Simulation summary

monoclinic MgCd2Cl6 (No. 12), ultrathin sheet, 3-layer stack | HSE06+D3 | E_vac − E_CBM 3.53 eV
wurtzite cadmium telluride(10-10) (No. 186), t_film = 4.0 Å | r2SCAN meta-GGA | E_vac − E_CBM 3.42 eV [experimental value: CdTe (F-43m): electron affinity = 4.28 eV (p-type)]
AgHg2BSe4 (I-4), (100) surface, 11.5 Å film | DFT-LDA | E_vac − E_CBM 5.03 eV
tetragonal Zr2N2O(100) (No. 139), t_film = 8.0 Å | HLE16 | E_vac − E_CBM 3.69 eV
orthorhombic BaMgO2(001) (No. 62), t_film = 6.0 Å | HISS+SOC | E_vac − E_CBM 1.59 eV
tetragonal Cs5HBr4(100) (No. 139), t_film = 10.1 Å | HSE06 hybrid DFT | E_vac − E_CBM 1.16 eV
RbHS (Cmcm), (100) surface, 9.8 Å film | HSE06 hybrid DFT | E_vac − E_CBM 1.12 eV
SrZnOTe (Cmc21), (100) surface, 4.2 Å film | r²SCAN+rVV10 | E_vac − E_CBM 2.61 eV
monoclinic HfSSe (No. 12), ultrathin sheet, 2-layer stack | vdW-DF-cx | E_vac − E_CBM 5.24 eV
monoclinic Ca2FeReO6(010) (No. 14), t_film = 5.5 Å | vdW-DF2 | E_vac − E_CBM 4.67 eV
monoclinic lutetium orthovanadate(001) (No. 13), t_film = 5.1 Å | r2SCAN meta-GGA | E_vac − E_CBM 4.52 eV
CdHg2SeTe2 (Imm2), (100) surface, 4.5 Å film | HSE06 hybrid DFT | E_vac − E_CBM 3.80 eV
orthorhombic ordered CdS0.5Te0.5(100) (No. 31), t_film = 10.9 Å | HSE06 hybrid DFT | E_vac − E_CBM 3.84 eV
trigonal ordered Ga0.5Al0.5P0.75As0.25(11-20) (No. 156), t_film = 7.8 Å | HSE06 hybrid DFT | E_vac − E_CBM 3.56 eV
triclinic WReS4 (No. 2), ultrathin sheet, 1 layer thick | HSE06+D3(BJ) | E_vac − E_CBM 5.63 eV
scheelite scandium vanadate(001), t_film = 13.2 Å | HISS | E_vac − E_CBM 4.79 eV